Computed values

Compound	Symmetry	Theory	Result
La3ONSe2	C2/m	DFT-r2SCAN	electron effective mass 1.04 mₑ
Cu2Ga3Se4Br3	Pm	r²SCAN+D4	DOS effective mass of electrons m_de 0.27 mₑ; smallest splitting between the lowest and next conduction bands near the conduction band minimum 0.28 eV; lightest principal electron mass 0.16 mₑ; effective electron mass m_n* in the direction of largest mass 0.63 mₑ; interband spacing to the next-higher band at the electron band edge 0.40 eV; hole density-of-states effective mass 1.72 mₑ
Ba2NH (barium hydride nitride)	P-3m1	G0W0 from r²SCAN (with r²SCAN's spin-orbit coupling added)	calculated min. direct gap (G0W0, incl. SOC) 2.56 eV; calculated minimum direct gap minus fundamental gap from G0W0 with spin-orbit coupling 0.00 eV
intermetallic Ti2Mo2Hg	I4/mmm	DFT (LDA)	average volume per atom 16.0 Å³/atom